Computed values

## GaPtZr (P-62m)
r2SCAN meta-GGA results
colour CIELAB (L*): 79
colour CIELAB (a*): -4
colour CIELAB (b*): 6
colour CIELAB (C*): 7

## green phase CuYb2BaO5
r2SCAN meta-GGA results
net magnetic moment: 0.0 μB per atom

## Zr2RuB6 (Pbam), 99Ru Mössbauer spectrum
r2SCAN meta-GGA results
isomer shift against Ru metal (Ru): -0.27 mm/s
quadrupole coupling (Ru): -0.22 mm/s
field gradient Vzz (Ru): -2.86 ×10²¹ V/m²
field gradient's asymmetry (Ru): 0.09

## GaPt6Fe (P4/mmm)
r2SCAN meta-GGA results
electrons per atom (filled shells, Fe 3d): 6.3
band centre from the Fermi level (filled shells, Fe 3d): -4.27 eV
electrons per atom (filled shells, Pt 5d): 9.0
band centre from the Fermi level (filled shells, Pt 5d): -3.58 eV
electrons per atom (filled shells, Ga 4s): 1.3
band centre from the Fermi level (filled shells, Ga 4s): -6.98 eV

## SbP2O6F2 (P-3)
r2SCAN+rVV10 results
field gradient Vzz (O): 10.9 ×10²¹ V/m²
field gradient's asymmetry (O): 0.40
quadrupole coupling size (O): 6.73 MHz
highest NQR line (O): 1.96 MHz
field gradient Vzz (F): 17.1 ×10²¹ V/m²
field gradient's asymmetry (F): 0.00

## ThTe2Cl2 (C2/m)
r2SCAN+rVV10 results
states at the Fermi level per eV per atom of its element (Th 6d): 0.092
states at the Fermi level per eV per atom of its element (Th 5f): 0.091
states at the Fermi level per eV per atom of its element (Te 5s): 0.022
states at the Fermi level per eV per atom of its element (Te 5p): 0.36
states at the Fermi level per eV per atom of its element (Cl 3p): 0.005

## La2SiO4(CN2) (P-1)
r2SCAN meta-GGA results
r2SCAN gap without the coupling: 4.12 eV

## Sn2Au4Sr3 (C2/m)
r2SCAN meta-GGA results
bulk modulus: 57 GPa

## V2MoSn (P4/mmm)
r2SCAN meta-GGA results
volume: 16 Å³ per atom

## AgTlTeO3 (Iba2)
r2SCAN+rVV10 results
mean Bader charge (Tl): 0.73 e
mean Bader charge (Ag): 0.64 e
mean Bader charge (Te): 2.24 e
mean Bader charge (O): -1.20 e

## Ca9O2F14 (P-3)
r2SCAN meta-GGA results
mean Bader basin volume (Ca): 11.9 Å³
mean Bader basin volume (O): 16.9 Å³
mean Bader basin volume (F): 15.8 Å³

## Sn2InIr (Cmcm)
r2SCAN meta-GGA results
states at the Fermi level per eV per atom of its element (Ir 5d): 0.45
states at the Fermi level per eV per atom of its element (In 5s): 0.10
states at the Fermi level per eV per atom of its element (In 5p): 0.13
states at the Fermi level per eV per atom of its element (Sn 5s): 0.14
states at the Fermi level per eV per atom of its element (Sn 5p): 0.094

## AlY2Sb (Amm2)
r2SCAN+rVV10 results
absorption of a small sphere in water (400 to 700 nm): 13 μm²/μm³
absorption of a small sphere in water (700 to 1350 nm): 8.6 μm²/μm³

## RbYSeO3Cl2 (P-1)
GW (G0W0 from r2SCAN) results
calculated band gap: 7.8 eV

## KSrFeCmO6 (F-43m)
r2SCAN+U results
site moments (Fe): 3.65 μB
site moments (Cm): 4.85 μB
site moments (O): -0.07 μB

## Ag9Si2O11N (P1)
r2SCAN meta-GGA results
volume: 14 Å³ per atom

## Al7Cu5Y (Imm2)
r2SCAN meta-GGA results
shear modulus: 82.7 GPa
Young's modulus: 202 GPa
Poisson ratio: 0.22
density: 5.21 g/cm³
hydrostatic bulk modulus: 119 GPa
universal anisotropy index: 0.04

## Zn4PdLa5 (P4/mmm)
r2SCAN meta-GGA results
mean Bader charge (La): 1.18 e
mean Bader charge (Pd): -1.48 e
mean Bader charge (Zn): -1.10 e

## YLa2P3 (I4/mmm)
r2SCAN+rVV10 results
states at the Fermi level per eV per atom of its element (La 5d): 0.027
states at the Fermi level per eV per atom of its element (La 4f): 0.010
states at the Fermi level per eV per atom of its element (Y 4d): 0.020
states at the Fermi level per eV per atom of its element (P 3p): 0.042

## KCsF3 (P21/m)
HSE06 hybrid DFT results
sizes of the largest moments within atomic spheres (F): 0.51 μB

## PtRuLa4 (C2/c)
r2SCAN meta-GGA results
states at Fermi level with spin-orbit coupling: 0.76 per eV per atom
cohesive energy with spin-orbit coupling: 5.02 eV/atom

## AlLa4Ge (F-43m)
r2SCAN meta-GGA results
electrons per atom (filled shells, La 5d): 2.1
band centre from the Fermi level (filled shells, La 5d): -1.30 eV
electrons per atom (filled shells, La 4f): 0.1
band centre from the Fermi level (filled shells, La 4f): -1.01 eV
electrons per atom (filled shells, Al 3p): 2.1
band centre from the Fermi level (filled shells, Al 3p): -1.63 eV

## LuB3H12 (Fm-3c)
r2SCAN + spin-orbit coupling results
conduction spin splitting coefficient α: 0.00 eV Å

## ZnLa2BaO5 (I4/mcm)
r2SCAN meta-GGA results
nearest neighbours (Zn–O): 1.95 Å
nearest neighbours (La–O): 2.35 Å
nearest neighbours (Ba–O): 2.90 Å